With HSE06, we obtain for a neutral Ni-on-Sc antisite in ScPd₂Ni in P4/mmm (32-atom cell) (remark: doubtful: the cells may be in different spin or electronic states, so their differences needn't come from the stated change) a density of states within about 0.4 eV of the Fermi level of 0.221 states/eV per atom, a spin polarisation near the Fermi level of -32.78 %, a net spin moment of the cell of 7.503 μB and a largest spin moment on one atom of 1.091 μB.